Calculated properties

* SnMgPb3S5 (I4mm), +2% biaxial strain in the (100) plane: PBEsol strain energy E_s 5.298 meV atom⁻¹, average of the two in-plane principal stresses (tension taken as positive) 1.718 GPa
* SnPb6Se7 (I4/mmm), +2% uniaxial strain along [001], other dimensions held: MACE-MPA-0 (machine-learned potential) strain energy E_s 3.390 meV atom⁻¹, uniaxial stress σ (positive in tension) 1.740 GPa
* Mo4SSe7 (Pm), +3% biaxial strain in the (001) plane: PET-MAD-S 1.6+D3(BJ) (machine-learned potential) strain energy E_s 20.82 meV atom⁻¹, average of the two in-plane principal stresses (tension taken as positive) 5.339 GPa
* rutile iron(II) fluoride (P42/mnm), +1% uniaxial strain along [001], other dimensions held: SevenNet-0 (machine-learned potential) strain energy E_s 0.582 meV atom⁻¹, uniaxial stress σ (positive in tension) 1.454 GPa